Calculations on Zr2SnPtS8 [C2/m] with PET-OMat-S (machine-learned potential) (remark: doubtful: it includes the strain energy of another functional's geometry) yield a mixing energy relative to ZrPtS$_4$ and ZrSnS$_4$ in the P2/m structure of 0.780 meV per atom.